Formula; Space group; System; Method; Remark; Result
AuO₂Rh; R-3m, #166; -; PBEsol; doubtful; "average high-frequency dielectric constant 15.74; direction-averaged n(0) 3.968"
GaNiP; F-43m, #216; on the lattice of NiAlP; SOGGA11; -; lowest q = 0 optical phonon frequency ν_opt (minus sign if imaginary) 222.8 cm-1